DFT results

At the HSE level, calcium metavanadate (CaV2O6) [Pbcn, orthorhombic] shows a volume of 11 Å³/atom.